DFT results

When LaCoTeO$_{6}$ in #149 is calculated with r2SCAN+U, the ΔE$_{f}$ is -2.1 eV per atom.
When In$_{2}$WO$_{6}$ in #136 (at 300 K) is calculated with r2SCAN, the κ$_{L}$,a is 12 W/mK, the b-axis lattice thermal conductivity is 12 W/mK and the lattice thermal conductivity along [001] is 12 W/mK.
When Cs$_{4}$ZrO$_{4}$ in #14 is calculated with r2SCAN+rVV10, the Cs RMS displacement per axis at 298 K is 0.151 Å, the Zr RMS displacement per axis at 298 K is 0.118 Å and the O RMS displacement per axis at 298 K is 0.162 Å.
We ran r2SCAN on HfP$_{2}$O$_{7}$ (hafnium diphosphate) in #205 (remark: has imaginary modes) and found that its maximum imaginary frequency in the phonon spectrum (given as negative) is -84 cm-1 and its phonon cutoff frequency is 1297 cm-1.
When PbAl$_{2}$S$_{4}$ in #66 (at 300 K) is calculated with r2SCAN, the 50% quantile of the κ$_{L}$-weighted phonon frequency distribution is 179 cm-1 and the 90% quantile of the κ$_{L}$-weighted phonon frequency distribution is 319 cm-1.
We ran r2SCAN+rVV10 on orthorhombic silicon diphosphide in #55 (at 600 K) and found that its κ-weighted median phonon group velocity for transport along the least conductive direction is 1.3 km s⁻¹ and its median τ of heat-carrying phonons along the direction of lowest κ is 22 ps.
We ran r2SCAN on Ba$_{3}$ScRhO$_{6}$ in #167 and found that its vibrational Helmholtz free energy at 50 K is 53 meV per atom, its vibrational Helmholtz free energy at 100 K is 50 meV per atom, its vibrational Helmholtz free energy at 200 K is 38 meV per atom, its vibrational Helmholtz free energy at 298 K is 18 meV per atom, its vibrational Helmholtz free energy at 600 K is -84 meV per atom and its vibrational Helmholtz free energy at 1000 K is -276 meV per atom.
When hole transport in stannite-type CuZn$_{2}$GaSe$_{4}$ is calculated with HSE06+SOC, the Seebeck coefficient at 600 K and a carrier concentration of 1e+18 cm⁻³ is 614 μV/K, the Seebeck coefficient at 600 K and a carrier concentration of 1e+19 cm⁻³ is 417 μV/K, the Seebeck coefficient at 600 K and a carrier concentration of 1e+20 cm⁻³ is 234 μV/K and the Seebeck coefficient at 600 K and a carrier concentration of 1e+21 cm⁻³ is 104 μV/K.
We ran r2SCAN on ZnAlON in #26 (remark: signs depend on the cell's orientation) and found that its nonlinear optical coefficient d$_{33}$ is -3.72 pm/V, its nonlinear optical coefficient d$_{32}$ is 1.33 pm/V and its nonlinear optical coefficient d$_{31}$ is 0.03 pm/V.
We ran r2SCAN and r2SCAN+rVV10 on Hg$_{3}$AsSe$_{4}$I in #186 and found that its high-frequency dielectric constant is 8.32, its ε$_{ionic}$ is 8.01, its refractive index is 2.88, its refractive index anisotropy (Δn) is 0.543, its below-gap reflectance is 0.235 and its electronic contribution to the polarizability is 44.0 Å³ per formula unit.
We ran r2SCAN+SOC on hole transport in Ag$_{2}$PdCl$_{4}$ (silver tetrachloropalladate(II)) in #64 (remark: The undoped crystal's own electrons and holes change the coefficient by 10 μV/K or more up to 10¹⁸ per cm³ at 900 K, and the second set's often at heavier doping and lower temperature too. Those values hang on the gap, and on giving electrons and holes the same relaxation time. r2SCAN usually makes a gap too narrow. HSE06 gives these bands a gap of 2.32 eV) and found that its maximum PF/τ at 300 K is 17 ×10¹⁰ W/(m K² s), its maximum PF/τ at 600 K is 38 ×10¹⁰ W/(m K² s) and its maximum PF/τ at 900 K is 47 ×10¹⁰ W/(m K² s).
We ran HSE06+SOC on hole transport in BaGa$_{2}$Se$_{4}$ in #66 and found that its Seebeck coefficient at 600 K and a carrier concentration of 1e+18 cm⁻³ is 642 μV/K, its Seebeck coefficient at 600 K and a carrier concentration of 1e+19 cm⁻³ is 445 μV/K, its Seebeck coefficient at 600 K and a carrier concentration of 1e+20 cm⁻³ is 258 μV/K and its Seebeck coefficient at 600 K and a carrier concentration of 1e+21 cm⁻³ is 99 μV/K.
We ran r2SCAN on ZrPtCu$_{4}$ in #216 and found that its superconducting Tc (mu* = 0.10) is 0.00 K and its superconducting Tc (mu* = 0.16) is 0.00 K.
We ran r2SCAN+U on Ba$_{3}$MnNb$_{2}$O$_{9}$ (barium manganese niobate) in #164 and found that its elastic compliance sum S$_{11}$ + S$_{12}$ at 0 K is 3.53 1/TPa, its 0 K compliance matrix element S$_{13}$ is -1.13 1/TPa and its 0 K compliance matrix element S$_{33}$ is 4.65 1/TPa.
When Sr$_{2}$TeI$_{2}$ in #164 (at 300 K) is calculated with r2SCAN+rVV10, the third-order anharmonic force in classically sampled thermal configurations as a percent of the harmonic force is 24, the 4ph percentage of the scattering rate of heat-carrying modes is 13 and the coherences' conductivity κ$_{C}$ as a percentage of total lattice thermal conductivity is 3.
When Hf$_{2}$N$_{2}$S in #71 is calculated with r2SCAN, the phonon cutoff frequency is 793 cm-1, the highest zone-centre LO frequency is 725 cm-1, the mean vibrational frequency is 329 cm-1, the Debye temperature from the first moment of the phonon density of states is 631 K, the largest gap in the vibrational density of states (VDOS) is 10 cm-1 and the zero-point energy is 61.2 meV per atom.
When InAsS$_{3}$ in #62 is calculated with r2SCAN+rVV10 (remark: without LO-TO splitting), the top zone-centre optical mode is 364 cm-1.
When BiSbTe$_{3}$ in #11 is calculated with r2SCAN+rVV10, the averaged Bi self-IFC is 72 N/m, the averaged Sb self-IFC is 68 N/m and the averaged Te self-IFC is 63 N/m.
We ran r2SCAN+rVV10 on Ba2SrS3 in P-3m1 (at 300 K) and found that its lattice thermal conductivity along the a axis within a single 100 nm grain is 3.0 W/mK, its phonon thermal conductivity in the b direction inside one 100 nm grain is 3.0 W/mK and its c-axis lattice thermal conductivity of a single 100 nm grain is 2.6 W/mK.
When Ba$_{4}$InTaO$_{8}$ in #65 (at 600 K) is calculated with r2SCAN, the 50% quantile of the κ$_{L}$-weighted phonon frequency distribution is 51 cm-1 and the 90% quantile of the κ$_{L}$-weighted phonon frequency distribution is 316 cm-1.
We ran HSE06+SOC on conduction electrons in pyrochlore bismuth pyrostannate and found that its Seebeck coefficient at 900 K and a carrier concentration of 1e+18 cm⁻³ is -609 μV/K, its Seebeck coefficient at 900 K and a carrier concentration of 1e+19 cm⁻³ is -414 μV/K, its Seebeck coefficient at 900 K and a carrier concentration of 1e+20 cm⁻³ is -237 μV/K and its Seebeck coefficient at 900 K and a carrier concentration of 1e+21 cm⁻³ is -134 μV/K.
When Cd2SnSiAs4 in I-4 is calculated with r2SCAN+SOC (remark: The undoped crystal's own electrons and holes change the coefficient by 10 μV/K or more up to 10¹⁸ per cm³ at 600 K and up to 10¹⁹ at 900 K, and the second set's often at heavier doping and lower temperature too. Those values hang on the gap, and on giving electrons and holes the same relaxation time. r2SCAN usually makes a gap too narrow. HSE06 gives these bands a gap of 0.89 eV), the intrinsic conductivity per unit relaxation time (σ/τ) at T = 300 K is 3.3e-05 ×10¹⁸ per Ω m s, the intrinsic conductivity per unit relaxation time (σ/τ) at T = 600 K is 0.019 ×10¹⁸ per Ω m s and the intrinsic conductivity per unit relaxation time (σ/τ) at T = 900 K is 0.20 ×10¹⁸ per Ω m s.
When electrons in Li2CeN2 in P-3m1 is calculated with r2SCAN+SOC (remark: The undoped crystal's own electrons and holes change the coefficient by 10 μV/K or more up to 10¹⁹ per cm³ at 900 K, and the second set's often at heavier doping and lower temperature too. Those values hang on the gap, and on giving electrons and holes the same relaxation time. r2SCAN usually makes a gap too narrow. HSE06 gives these bands a gap of 2.68 eV; The electrons are so heavy that they may hop rather than move in bands, which the calculation assumes), the Seebeck coefficient at 600 K and a carrier concentration of 1e+18 cm⁻³ is -867 μV/K, the Seebeck coefficient at 600 K and a carrier concentration of 1e+19 cm⁻³ is -669 μV/K, the Seebeck coefficient at 600 K and a carrier concentration of 1e+20 cm⁻³ is -470 μV/K and the Seebeck coefficient at 600 K and a carrier concentration of 1e+21 cm⁻³ is -271 μV/K.
We ran r2SCAN on SrZnHf$_{2}$N$_{4}$ in #63 and found that its Zn–N nearest-neighbor distance is 1.97 Å, its Hf–N nearest-neighbor distance is 2.10 Å and its Sr–N nearest-neighbor distance is 2.52 Å.